DFT results

bare (100) face of TiN, reaction [C6H6N]* + InCp → C5H5* + [C6H6N]In (InCp = (cyclopentadienyl)indium) at a full inhibitor layer of aniline (bound by aniline → C6H6N* + ½ H2; 4.5 per nm²), A = 1.78 nm², P = 10 Pa by transition-state theory on r²SCAN+rVV10 (remark: not checked against measurements; from a constrained structure, not a true saddle; with estimated vibrations) -> log10 of the reactive sticking probability at 250 °C -40.1